Relaxed structures from a DFT study of interstitial Li at the C core of the basal 90° Shockley partial in SiC (P63mc)

They can include metastable forms and reference structures, such as a clean host or a free molecule. Learned potentials proposed many of the starting structures, and made any amorphous part.

The defect in the dipole's cell (C448LiSi448, charge +1), relaxed in r2SCAN:
897
Lattice="19.5304 -20.1947 -1.4829 17.7455 20.1947 1.5496 0 0 12.3107" pbc="T T T"
C 7.01 -2.981 -0.085
Si 5.329 -2.26 -0.105
C 19.102 -17.97 -0.037
Si 20.898 -17.345 -0.037
C 20.982 -15.451 -0.012
C 15.689 -15.424 -0.016
Si 17.461 -14.801 -0.01
Si 22.77 -14.825 -0.005
C 17.499 -12.908 0.012
C 22.813 -12.921 0.022
Si 15.735 -12.276 0.013
Si 21.038 -12.285 0.02
Si 26.375 -12.299 0.045
C 10.429 -10.416 0.024
C 15.736 -10.396 0.033
C 21.051 -10.39 0.04
Si 13.963 -9.78 0.033
Si 19.271 -9.76 0.041
Si 24.614 -9.742 0.049
C 8.648 -7.952 0.005
Si 10.42 -7.359 0.038
C 31.812 -5.315 0.026
Si 6.933 -4.856 -0.033
Si 28.179 -4.572 0.036
C 33.736 -2.81 -0.009
C 28.169 -2.6 0.001
Si 31.967 -2.148 -0.024
C 26.396 -10.39 0.052
C 13.941 -7.901 0.052
C 19.25 -7.863 0.061
C 24.615 -7.828 0.065
C 29.973 -7.822 0.052
Si 15.697 -7.26 0.061
Si 21.022 -7.23 0.067
Si 26.398 -7.173 0.067
C 10.412 -5.509 0.062
C 15.645 -5.376 0.086
C 20.968 -5.339 0.089
C 26.383 -5.255 0.081
Si 12.139 -4.823 0.085
Si 17.394 -4.73 0.092
Si 22.737 -4.692 0.096
C 12.084 -2.935 0.133
C 17.279 -2.836 0.116
C 22.621 -2.799 0.126
Si 15.485 -2.224 0.126
Si 20.794 -2.187 0.121
Si 26.225 -2.074 0.133
C 20.577 -0.304 0.14
Si 18.773 0.321 0.13
Si 10.32 -2.414 0.156
C 15.259 -0.337 0.153
Si 13.438 0.263 0.195
Si 24.048 0.37 0.196
C 25.842 -0.219 0.301
C 9.896 -0.574 0.452
C 8.306 -0.56 1.099
C 29.621 -0.194 1.302
C 4.435 -2.877 1.446
Si 7.888 -2.398 1.441
Si 2.711 -2.216 1.449
C 2.929 -0.319 1.409
Si 4.754 0.288 1.363
Si 31.411 0.387 1.423
C 4.936 2.183 1.428
Si 6.768 2.764 1.439
Si 18.243 -17.332 1.504
C 23.651 -15.471 1.531
C 18.327 -15.441 1.525
Si 14.832 -14.776 1.527
Si 20.107 -14.811 1.531
C 14.857 -12.894 1.549
Si 7.766 -7.353 1.538
C 7.779 -5.495 1.521
C 30.999 -2.758 1.528
Si 34.669 -2.184 1.523
Si 29.208 -2.049 1.499
C 34.88 -0.291 1.486
Si 36.682 0.333 1.498
C 31.586 2.275 1.497
Si 33.359 2.882 1.51
Si 28.166 3.021 1.525
C 6.802 4.677 1.493
C 28.179 4.869 1.54
Si 29.948 5.451 1.538
Si 10.429 10.446 1.544
C 15.8 12.311 1.529
C 21.099 12.283 1.533
Si 17.585 12.933 1.527
Si 22.871 12.885 1.534
Si 12.242 12.979 1.528
C 17.644 14.825 1.504
C 22.907 14.763 1.51
Si 14.099 15.488 1.502
Si 19.434 15.451 1.499
C 19.553 17.349 1.467
Si 17.809 17.996 1.468
C 20.15 -12.913 1.554
C 25.486 -12.943 1.577
Si 13.091 -12.272 1.55
Si 18.381 -12.282 1.555
Si 23.706 -12.291 1.567
C 13.088 -10.406 1.568
C 18.388 -10.394 1.575
C 23.724 -10.388 1.584
Si 11.313 -9.808 1.566
Si 16.613 -9.765 1.576
Si 21.939 -9.753 1.584
Si 27.288 -9.74 1.595
C 11.302 -7.945 1.577
C 16.588 -7.875 1.597
C 21.928 -7.85 1.603
C 27.296 -7.816 1.602
Si 13.054 -7.3 1.593
Si 18.352 -7.243 1.603
Si 23.705 -7.207 1.608
Si 29.079 -7.166 1.59
C 13.02 -5.425 1.62
C 18.296 -5.355 1.626
C 23.665 -5.309 1.628
C 29.092 -5.234 1.577
Si 9.542 -4.921 1.602
Si 14.754 -4.756 1.63
Si 20.054 -4.714 1.632
Si 30.924 -4.657 1.563
Si 25.445 -4.643 1.631
C 21.25 2.229 1.647
C 26.431 2.39 1.638
Si 17.708 2.836 1.641
Si 22.989 2.877 1.646
Li 10.448 3.983 1.593
C 12.238 4.673 1.607
C 17.616 4.726 1.612
C 22.922 4.761 1.611
Si 8.563 5.337 1.558
Si 14.034 5.335 1.605
Si 19.383 5.366 1.608
Si 24.665 5.431 1.596
C 8.63 7.238 1.554
C 13.991 7.239 1.579
C 19.34 7.258 1.584
C 24.643 7.301 1.577
C 29.954 7.32 1.558
Si 12.213 7.88 1.57
Si 17.562 7.881 1.579
Si 22.87 7.894 1.579
Si 28.18 7.921 1.562
C 12.207 9.784 1.551
C 17.55 9.771 1.557
C 22.856 9.766 1.562
Si 15.778 10.41 1.551
Si 21.089 10.397 1.556
Si 26.397 10.379 1.566
C 9.557 -3.088 1.666
C 14.653 -2.861 1.663
C 19.935 -2.821 1.657
C 25.351 -2.745 1.669
Si 12.87 -2.268 1.682
Si 18.128 -2.204 1.657
Si 23.487 -2.156 1.67
C 17.922 -0.317 1.671
C 23.22 -0.278 1.722
Si 16.112 0.305 1.684
Si 21.421 0.338 1.683
C 10.505 2.073 1.655
C 15.942 2.2 1.651
Si 12.375 2.719 1.653
C 12.581 -0.378 1.766
Si 10.709 0.165 1.896
Si 26.624 0.545 1.883
Si 7.479 0.19 2.747
Si 28.833 0.549 2.805
C 5.615 -0.364 2.874
C 19.102 -17.97 3.041
Si 20.898 -17.345 3.041
Si 6.934 -4.856 3.045
C 7.01 -2.981 2.993
Si 5.329 -2.26 2.973
C 32.237 -0.262 2.976
Si 2.07 0.32 2.957
Si 34.035 0.35 3.02
C 7.669 2.093 2.973
C 2.239 2.212 2.98
C 34.205 2.24 3.046
C 29.008 2.395 3.042
Si 4.049 2.826 2.976
Si 30.767 2.944 3.043
Si 5.915 5.337 3.039
C 14.976 14.842 3.044
C 20.288 14.807 3.043
Si 22.069 15.419 3.04
Si 16.778 15.466 3.039
C 16.895 17.364 3.013
C 20.981 -15.451 3.066
C 15.689 -15.424 3.062
Si 17.461 -14.801 3.068
Si 22.77 -14.825 3.074
C 17.499 -12.908 3.09
C 22.813 -12.921 3.1
Si 15.735 -12.276 3.091
Si 21.038 -12.285 3.098
Si 26.384 -12.309 3.124
C 10.429 -10.416 3.101
C 15.736 -10.396 3.111
C 21.051 -10.39 3.118
C 26.399 -10.395 3.13
Si 13.963 -9.78 3.111
Si 19.271 -9.76 3.119
Si 24.617 -9.745 3.127
C 8.648 -7.952 3.083
C 13.941 -7.901 3.129
C 19.25 -7.863 3.139
C 24.615 -7.829 3.143
C 29.973 -7.822 3.129
Si 10.42 -7.359 3.115
Si 15.697 -7.26 3.139
Si 21.022 -7.23 3.145
Si 26.398 -7.174 3.145
C 10.412 -5.509 3.139
C 31.812 -5.315 3.104
Si 28.179 -4.572 3.114
C 33.736 -2.81 3.068
C 28.169 -2.6 3.079
Si 31.967 -2.148 3.053
C 9.524 4.628 3.127
C 25.546 4.832 3.136
C 30.812 4.817 3.071
Si 16.716 5.355 3.146
Si 22.033 5.382 3.146
Si 27.301 5.466 3.09
C 11.315 7.241 3.117
C 16.672 7.252 3.121
C 21.996 7.267 3.122
C 27.295 7.327 3.099
Si 9.526 7.88 3.1
Si 14.889 7.877 3.117
Si 20.222 7.884 3.119
Si 25.52 7.912 3.112
C 9.536 9.793 3.084
C 14.882 9.774 3.093
C 20.207 9.767 3.098
C 25.511 9.773 3.106
Si 13.108 10.424 3.088
Si 18.439 10.405 3.092
Si 23.738 10.385 3.098
C 13.127 12.332 3.069
C 18.457 12.3 3.069
C 23.739 12.259 3.079
Si 14.921 12.948 3.065
Si 20.234 12.918 3.067
C 15.645 -5.376 3.164
C 20.968 -5.339 3.167
C 26.383 -5.255 3.159
Si 12.14 -4.824 3.163
Si 17.394 -4.73 3.17
Si 22.737 -4.692 3.174
C 12.084 -2.936 3.211
C 17.279 -2.836 3.194
C 22.621 -2.799 3.204
Si 10.321 -2.415 3.235
Si 15.485 -2.224 3.204
Si 20.794 -2.187 3.198
Si 26.225 -2.074 3.21
C 15.259 -0.337 3.232
C 20.577 -0.304 3.218
Si 18.773 0.321 3.209
C 13.261 2.16 3.212
C 18.608 2.214 3.185
C 23.867 2.26 3.191
Si 9.507 2.626 3.198
Si 15.037 2.816 3.19
Si 20.361 2.851 3.181
Si 25.571 2.971 3.175
C 14.936 4.709 3.151
C 20.277 4.737 3.152
Si 11.355 5.35 3.192
Si 13.438 0.263 3.283
Si 24.048 0.37 3.274
C 25.842 -0.219 3.379
C 9.897 -0.575 3.532
C 8.309 -0.561 4.177
C 29.621 -0.194 4.379
Si 4.754 0.289 4.442
C 4.436 -2.877 4.524
Si 7.889 -2.397 4.52
Si 2.711 -2.215 4.527
C 2.929 -0.319 4.487
Si 31.411 0.387 4.501
C 4.933 2.183 4.507
Si 6.763 2.766 4.523
C 19.553 17.349 4.545
Si 17.809 17.996 4.546
C 18.006 19.892 4.519
Si 18.243 -17.332 4.582
C 23.655 -15.471 4.608
C 18.327 -15.441 4.603
Si 14.832 -14.776 4.604
Si 20.107 -14.811 4.608
C 14.857 -12.894 4.626
C 20.15 -12.913 4.632
Si 13.091 -12.272 4.628
Si 18.381 -12.282 4.633
Si 23.709 -12.292 4.645
C 13.088 -10.406 4.645
Si 11.313 -9.808 4.643
Si 7.766 -7.353 4.615
C 7.779 -5.496 4.598
Si 30.924 -4.657 4.64
C 30.999 -2.757 4.606
Si 34.669 -2.184 4.601
Si 29.208 -2.049 4.577
C 34.879 -0.291 4.564
Si 36.682 0.333 4.575
C 31.586 2.275 4.574
Si 33.359 2.882 4.587
Si 28.166 3.021 4.602
C 6.818 4.676 4.57
C 28.179 4.869 4.618
Si 8.618 5.291 4.648
Si 29.948 5.451 4.615
C 8.636 7.22 4.633
C 29.954 7.32 4.636
Si 28.18 7.921 4.64
C 12.208 9.786 4.63
C 17.551 9.771 4.635
C 22.856 9.766 4.64
Si 10.429 10.446 4.623
Si 15.779 10.41 4.629
Si 21.089 10.397 4.633
Si 26.397 10.379 4.643
C 15.8 12.311 4.607
C 21.099 12.283 4.611
Si 17.585 12.933 4.604
Si 22.871 12.885 4.612
Si 12.242 12.979 4.606
C 17.644 14.825 4.582
C 22.908 14.763 4.588
Si 14.099 15.488 4.579
Si 19.434 15.451 4.577
C 25.487 -12.944 4.654
C 18.388 -10.394 4.653
C 23.725 -10.388 4.661
Si 16.613 -9.765 4.654
Si 21.94 -9.753 4.661
Si 27.29 -9.743 4.673
C 11.302 -7.945 4.654
C 16.588 -7.875 4.674
C 21.928 -7.85 4.68
C 27.296 -7.817 4.679
Si 13.054 -7.301 4.67
Si 18.352 -7.243 4.681
Si 23.706 -7.208 4.685
Si 29.079 -7.166 4.668
C 13.02 -5.425 4.698
C 18.295 -5.355 4.704
C 23.665 -5.31 4.706
C 29.092 -5.234 4.654
Si 9.542 -4.922 4.68
Si 14.753 -4.756 4.708
Si 20.054 -4.714 4.71
Si 25.445 -4.644 4.709
C 9.557 -3.089 4.745
C 14.653 -2.861 4.74
C 19.935 -2.821 4.734
C 25.351 -2.745 4.747
Si 18.128 -2.203 4.735
Si 23.487 -2.156 4.747
C 17.922 -0.317 4.749
C 10.511 2.073 4.741
C 15.944 2.2 4.732
C 21.25 2.229 4.725
C 26.431 2.39 4.716
Si 12.308 2.765 4.731
Si 17.708 2.837 4.72
Si 22.989 2.877 4.724
C 12.248 4.673 4.698
C 17.617 4.726 4.69
C 22.922 4.761 4.688
Si 14.035 5.336 4.69
Si 19.383 5.366 4.686
Si 24.665 5.431 4.674
C 13.994 7.242 4.658
C 19.34 7.258 4.661
C 24.643 7.301 4.655
Si 12.212 7.882 4.658
Si 17.562 7.881 4.657
Si 22.87 7.894 4.657
Si 12.87 -2.268 4.761
C 12.579 -0.382 4.845
C 23.22 -0.278 4.799
Si 16.113 0.305 4.763
Si 21.421 0.338 4.761
Si 10.709 0.169 4.979
Si 26.624 0.545 4.961
Si 7.488 0.201 5.825
Si 28.833 0.549 5.883
C 5.619 -0.361 5.951
Si 2.07 0.32 6.035
C 7.683 2.104 6.045
C 19.102 -17.97 6.118
Si 20.897 -17.345 6.118
C 20.982 -15.451 6.143
C 15.688 -15.424 6.139
Si 17.461 -14.801 6.145
Si 6.934 -4.856 6.122
C 7.01 -2.981 6.071
C 33.736 -2.81 6.146
Si 5.331 -2.257 6.051
Si 31.967 -2.148 6.131
C 32.237 -0.262 6.053
Si 34.035 0.35 6.098
C 2.238 2.213 6.058
C 34.205 2.24 6.124
C 29.008 2.395 6.119
Si 4.049 2.826 6.054
Si 30.767 2.944 6.121
C 30.812 4.817 6.149
Si 5.924 5.335 6.113
C 13.127 12.332 6.148
C 18.457 12.3 6.147
Si 14.921 12.948 6.143
Si 20.234 12.918 6.145
C 14.976 14.843 6.122
C 20.288 14.807 6.121
Si 22.069 15.42 6.118
Si 16.778 15.467 6.117
C 16.895 17.364 6.09
Si 22.772 -14.825 6.15
C 17.499 -12.908 6.168
C 22.814 -12.921 6.177
Si 15.735 -12.276 6.169
Si 21.039 -12.285 6.175
Si 26.386 -12.31 6.201
C 10.429 -10.416 6.179
C 15.736 -10.397 6.188
C 21.052 -10.391 6.195
C 26.399 -10.395 6.207
Si 13.963 -9.78 6.188
Si 19.271 -9.76 6.196
Si 24.617 -9.745 6.205
C 8.648 -7.952 6.16
C 13.941 -7.901 6.207
C 19.25 -7.863 6.216
C 24.616 -7.83 6.221
C 29.973 -7.823 6.207
Si 10.42 -7.36 6.193
Si 15.697 -7.26 6.216
Si 21.022 -7.23 6.222
Si 26.398 -7.174 6.222
C 10.412 -5.509 6.217
C 15.645 -5.376 6.242
C 20.968 -5.339 6.244
C 26.383 -5.255 6.236
C 31.812 -5.315 6.182
Si 12.139 -4.824 6.241
Si 17.393 -4.729 6.247
Si 28.179 -4.572 6.191
C 28.169 -2.6 6.156
Si 9.54 2.689 6.227
C 9.529 4.626 6.197
C 14.941 4.709 6.23
C 20.277 4.737 6.229
C 25.546 4.832 6.214
Si 11.322 5.302 6.222
Si 16.717 5.355 6.225
Si 22.033 5.382 6.223
Si 27.301 5.466 6.168
C 11.311 7.224 6.189
C 16.673 7.252 6.199
C 21.996 7.267 6.199
C 27.295 7.327 6.177
Si 9.53 7.871 6.174
Si 14.89 7.877 6.194
Si 20.222 7.884 6.197
Si 25.52 7.912 6.19
C 9.537 9.791 6.161
C 14.883 9.775 6.171
C 20.207 9.767 6.176
C 25.511 9.773 6.183
Si 13.108 10.424 6.166
Si 18.44 10.405 6.17
Si 23.738 10.385 6.176
C 23.739 12.259 6.156
Si 22.738 -4.692 6.251
C 12.084 -2.937 6.289
C 17.278 -2.836 6.272
C 22.621 -2.799 6.282
Si 10.321 -2.415 6.313
Si 15.484 -2.222 6.282
Si 20.794 -2.187 6.276
Si 26.225 -2.074 6.288
C 15.257 -0.335 6.309
C 20.577 -0.304 6.296
Si 18.773 0.322 6.286
C 13.247 2.17 6.278
C 18.608 2.214 6.263
C 23.867 2.26 6.269
Si 15.026 2.817 6.264
Si 20.361 2.851 6.259
Si 25.571 2.971 6.253
Si 13.432 0.274 6.356
Si 24.048 0.37 6.352
C 25.842 -0.219 6.457
C 9.897 -0.579 6.609
C 8.31 -0.561 7.255
C 29.621 -0.194 7.457
Si 4.755 0.29 7.518
C 4.436 -2.876 7.601
Si 7.888 -2.396 7.596
Si 2.711 -2.215 7.604
C 2.93 -0.318 7.564
C 34.879 -0.291 7.642
Si 31.411 0.387 7.579
C 4.936 2.183 7.583
Si 6.771 2.767 7.592
C 6.819 4.676 7.649
C 19.554 17.349 7.623
Si 17.809 17.996 7.623
C 18.006 19.892 7.596
Si 18.243 -17.332 7.66
C 23.655 -15.471 7.685
C 18.327 -15.441 7.681
Si 14.832 -14.776 7.682
Si 20.107 -14.811 7.685
C 14.857 -12.894 7.704
C 20.15 -12.913 7.71
C 25.487 -12.945 7.732
Si 13.091 -12.272 7.706
Si 18.381 -12.282 7.71
Si 23.709 -12.292 7.722
C 13.088 -10.406 7.723
C 18.388 -10.394 7.73
C 23.725 -10.389 7.739
Si 11.313 -9.808 7.721
Si 16.613 -9.765 7.731
Si 21.94 -9.753 7.739
Si 27.29 -9.743 7.749
C 11.302 -7.946 7.732
Si 7.766 -7.353 7.693
Si 13.054 -7.301 7.748
Si 29.079 -7.166 7.744
C 7.779 -5.496 7.676
C 29.092 -5.234 7.732
Si 30.924 -4.657 7.718
C 30.999 -2.757 7.684
Si 34.669 -2.184 7.678
Si 29.208 -2.049 7.655
Si 36.682 0.333 7.653
C 31.586 2.275 7.652
Si 33.359 2.882 7.665
Si 28.166 3.021 7.68
C 28.179 4.869 7.696
Si 8.622 5.291 7.716
Si 29.948 5.451 7.693
C 8.636 7.221 7.71
C 13.993 7.241 7.734
C 19.341 7.258 7.739
C 24.643 7.301 7.733
C 29.954 7.32 7.714
Si 12.208 7.871 7.725
Si 17.562 7.882 7.734
Si 22.87 7.894 7.735
Si 28.18 7.921 7.718
C 12.207 9.782 7.706
C 17.551 9.772 7.712
C 22.856 9.766 7.718
Si 10.43 10.444 7.699
Si 15.779 10.411 7.706
Si 21.089 10.397 7.711
Si 26.397 10.379 7.721
C 15.8 12.311 7.685
C 21.099 12.283 7.689
Si 17.585 12.933 7.682
Si 22.871 12.885 7.69
Si 12.242 12.98 7.683
C 17.644 14.825 7.66
C 22.908 14.763 7.666
Si 14.099 15.488 7.657
Si 19.434 15.452 7.655
C 16.588 -7.875 7.752
C 21.928 -7.85 7.758
C 27.296 -7.817 7.757
Si 18.352 -7.243 7.758
Si 23.706 -7.208 7.763
C 13.02 -5.426 7.775
C 18.295 -5.355 7.782
C 23.665 -5.31 7.784
Si 9.541 -4.923 7.757
Si 14.753 -4.755 7.785
Si 20.054 -4.714 7.788
Si 25.445 -4.644 7.787
C 9.556 -3.091 7.822
C 14.652 -2.86 7.818
C 19.935 -2.821 7.812
C 25.351 -2.745 7.824
Si 12.87 -2.265 7.838
Si 18.128 -2.203 7.812
Si 23.487 -2.156 7.825
C 17.922 -0.317 7.826
Si 16.111 0.306 7.839
Si 21.421 0.338 7.838
C 10.511 2.082 7.802
C 15.94 2.201 7.807
C 21.251 2.229 7.802
C 26.431 2.39 7.794
Si 12.306 2.767 7.803
Si 17.706 2.837 7.797
Si 22.989 2.877 7.801
C 12.24 4.672 7.76
C 17.618 4.726 7.767
C 22.922 4.761 7.766
Si 14.027 5.334 7.759
Si 19.384 5.365 7.763
Si 24.665 5.431 7.751
C 12.578 -0.379 7.92
C 23.22 -0.278 7.877
Si 10.707 0.178 8.048
Si 26.624 0.545 8.038
Si 7.489 0.201 8.9
C 5.619 -0.361 9.028
Si 28.833 0.549 8.961
C 7.01 -2.982 9.147
Si 5.331 -2.257 9.128
C 32.237 -0.262 9.131
Si 2.07 0.32 9.111
C 7.683 2.103 9.12
C 2.238 2.213 9.135
Si 4.049 2.826 9.128
C 19.102 -17.97 9.196
Si 20.898 -17.345 9.196
C 20.981 -15.451 9.22
C 15.689 -15.424 9.217
Si 17.461 -14.801 9.223
Si 22.77 -14.825 9.226
C 17.499 -12.908 9.245
Si 15.735 -12.276 9.246
C 8.648 -7.952 9.238
Si 6.933 -4.856 9.199
C 33.736 -2.81 9.224
C 28.169 -2.6 9.234
Si 31.967 -2.148 9.209
Si 34.035 0.35 9.175
C 34.205 2.24 9.201
C 29.008 2.395 9.197
Si 30.767 2.944 9.199
C 30.812 4.817 9.226
Si 5.924 5.335 9.187
Si 27.301 5.466 9.246
Si 9.53 7.872 9.248
C 9.537 9.791 9.238
C 14.883 9.775 9.248
Si 13.108 10.424 9.24
Si 18.44 10.405 9.247
C 13.127 12.332 9.224
C 18.457 12.3 9.225
C 23.739 12.258 9.234
Si 14.921 12.948 9.22
Si 20.234 12.918 9.223
C 14.976 14.843 9.199
C 20.288 14.807 9.199
Si 22.069 15.42 9.195
Si 16.778 15.467 9.194
C 16.895 17.364 9.168
C 22.813 -12.921 9.255
Si 21.038 -12.285 9.253
Si 26.384 -12.309 9.277
C 10.429 -10.416 9.257
C 15.736 -10.397 9.266
C 21.051 -10.39 9.273
C 26.399 -10.395 9.285
Si 13.963 -9.78 9.266
Si 19.271 -9.76 9.274
Si 24.616 -9.744 9.282
C 13.941 -7.901 9.285
C 19.25 -7.863 9.294
C 24.615 -7.829 9.298
C 29.973 -7.822 9.284
Si 10.42 -7.36 9.271
Si 15.697 -7.26 9.294
Si 21.022 -7.23 9.3
Si 26.398 -7.174 9.299
C 10.412 -5.509 9.295
C 15.645 -5.376 9.319
C 20.968 -5.339 9.322
C 26.383 -5.255 9.314
C 31.812 -5.315 9.259
Si 12.139 -4.823 9.318
Si 17.393 -4.729 9.325
Si 22.737 -4.692 9.329
Si 28.179 -4.572 9.269
C 17.278 -2.835 9.349
C 18.608 2.214 9.339
C 23.867 2.26 9.347
Si 9.54 2.69 9.282
Si 15.025 2.817 9.339
Si 20.361 2.851 9.336
Si 25.571 2.971 9.331
C 9.529 4.626 9.274
C 14.941 4.71 9.302
C 20.277 4.737 9.307
C 25.546 4.832 9.291
Si 11.322 5.302 9.278
Si 16.717 5.355 9.3
Si 22.033 5.382 9.301
C 11.311 7.224 9.265
C 16.673 7.252 9.276
C 21.996 7.267 9.277
C 27.295 7.327 9.255
Si 14.89 7.877 9.268
Si 20.222 7.884 9.274
Si 25.52 7.912 9.268
C 20.207 9.767 9.254
C 25.511 9.773 9.261
Si 23.738 10.385 9.254
C 12.084 -2.936 9.366
C 22.621 -2.799 9.359
Si 10.32 -2.415 9.388
Si 15.484 -2.222 9.359
Si 20.794 -2.187 9.354
Si 26.225 -2.074 9.366
C 15.257 -0.335 9.387
C 20.577 -0.304 9.373
Si 13.432 0.274 9.43
Si 18.773 0.322 9.363
Si 24.048 0.37 9.429
C 13.247 2.17 9.356
C 25.842 -0.219 9.534
C 9.895 -0.58 9.683
C 8.308 -0.562 10.332
C 29.621 -0.194 10.535
C 2.929 -0.319 10.642
Si 4.754 0.289 10.594
Si 18.243 -17.332 10.737
C 4.435 -2.877 10.679
Si 7.888 -2.398 10.673
Si 2.711 -2.216 10.681
Si 29.208 -2.049 10.732
C 34.879 -0.291 10.719
Si 36.682 0.333 10.731
Si 31.411 0.387 10.656
C 4.933 2.182 10.659
C 31.586 2.275 10.73
Si 6.763 2.765 10.66
Si 33.359 2.882 10.743
C 6.818 4.675 10.727
C 17.644 14.825 10.737
C 22.907 14.762 10.743
Si 14.099 15.488 10.735
Si 19.434 15.451 10.732
C 19.553 17.349 10.7
Si 17.809 17.996 10.701
C 18.006 19.892 10.674
C 23.652 -15.471 10.762
C 18.327 -15.441 10.758
Si 14.832 -14.776 10.76
Si 20.107 -14.811 10.763
C 14.857 -12.894 10.782
C 20.15 -12.913 10.787
C 25.486 -12.943 10.809
Si 13.091 -12.272 10.783
Si 18.381 -12.282 10.788
Si 23.706 -12.291 10.799
C 13.088 -10.406 10.801
C 18.388 -10.394 10.808
C 23.724 -10.388 10.817
Si 11.313 -9.808 10.799
Si 16.613 -9.765 10.809
Si 21.939 -9.753 10.816
Si 27.288 -9.74 10.826
C 11.302 -7.945 10.81
C 16.588 -7.875 10.83
C 21.928 -7.85 10.835
C 27.296 -7.816 10.835
Si 7.766 -7.353 10.77
Si 13.054 -7.3 10.826
Si 18.352 -7.243 10.836
Si 23.705 -7.207 10.84
Si 29.079 -7.165 10.822
C 7.779 -5.496 10.753
C 29.092 -5.234 10.81
Si 9.542 -4.922 10.835
Si 30.924 -4.657 10.795
C 30.999 -2.758 10.761
Si 34.669 -2.184 10.756
Si 28.166 3.021 10.758
C 12.248 4.674 10.822
C 17.616 4.726 10.845
C 22.922 4.761 10.844
C 28.179 4.869 10.773
Si 8.618 5.293 10.783
Si 14.035 5.336 10.83
Si 19.383 5.366 10.841
Si 24.665 5.431 10.829
Si 29.948 5.451 10.771
C 8.636 7.22 10.788
C 13.993 7.242 10.811
C 19.34 7.258 10.817
C 24.643 7.301 10.811
C 29.954 7.32 10.791
Si 12.212 7.882 10.792
Si 17.562 7.881 10.811
Si 22.87 7.894 10.812
Si 28.18 7.921 10.795
C 12.208 9.786 10.781
C 17.551 9.771 10.79
C 22.856 9.766 10.795
Si 10.429 10.446 10.775
Si 15.779 10.41 10.783
Si 21.089 10.397 10.789
Si 26.397 10.379 10.799
C 15.8 12.311 10.763
C 21.099 12.283 10.766
Si 17.585 12.933 10.76
Si 22.871 12.885 10.767
Si 12.242 12.979 10.761
C 13.019 -5.425 10.853
C 18.295 -5.355 10.859
C 23.665 -5.309 10.861
Si 14.753 -4.756 10.862
Si 20.054 -4.714 10.865
Si 25.445 -4.643 10.864
C 9.556 -3.089 10.9
C 14.653 -2.861 10.895
C 19.935 -2.821 10.89
C 25.351 -2.745 10.902
Si 12.87 -2.268 10.913
Si 18.128 -2.203 10.889
Si 23.487 -2.156 10.903
C 17.922 -0.317 10.904
Si 16.112 0.305 10.915
Si 21.421 0.338 10.916
C 10.513 2.073 10.865
C 15.943 2.2 10.882
C 21.25 2.229 10.88
C 26.431 2.39 10.871
Si 12.307 2.766 10.877
Si 17.708 2.837 10.873
Si 22.989 2.877 10.879
C 12.58 -0.382 10.996
C 23.22 -0.278 10.955
Si 10.711 0.168 11.119
Si 26.624 0.545 11.116
Si 7.479 0.187 11.975
Si 28.833 0.549 12.038
C 5.615 -0.364 12.106
C 32.237 -0.262 12.209
Si 2.07 0.32 12.189
C 7.665 2.092 12.192
C 2.239 2.212 12.213
Si 4.05 2.826 12.207
C 16.895 17.364 12.246
Si 34.035 0.35 12.253
C 34.205 2.24 12.279
C 29.008 2.395 12.275
Si 9.496 2.631 12.309
Si 30.767 2.944 12.276
C 9.523 4.63 12.349
C 30.812 4.817 12.304
Si 5.915 5.337 12.261
Si 11.354 5.353 12.308
Si 27.301 5.466 12.323
C 11.314 7.243 12.338
C 27.295 7.327 12.333
Si 9.526 7.881 12.322
Si 14.889 7.877 12.346
Si 25.52 7.912 12.345
C 9.536 9.794 12.315
C 14.882 9.774 12.326
C 20.207 9.767 12.331
C 25.511 9.773 12.339
Si 13.108 10.424 12.319
Si 18.439 10.405 12.325
Si 23.738 10.385 12.331
C 13.127 12.332 12.302
C 18.457 12.3 12.302
C 23.739 12.259 12.312
Si 14.921 12.948 12.298
Si 20.234 12.918 12.301
C 14.976 14.842 12.277
C 20.288 14.807 12.276
Si 22.069 15.42 12.273
Si 16.778 15.466 12.272
C 13.26 2.161 12.423
C 18.607 2.214 12.417
C 23.867 2.26 12.424
Si 15.036 2.816 12.414
Si 20.361 2.851 12.414
Si 25.571 2.971 12.408
C 14.936 4.708 12.381
C 20.277 4.737 12.385
C 25.546 4.832 12.369
Si 16.716 5.355 12.379
Si 22.033 5.382 12.379
C 16.672 7.252 12.354
C 21.996 7.267 12.355
Si 20.222 7.884 12.352
C 18.006 19.892 13.752
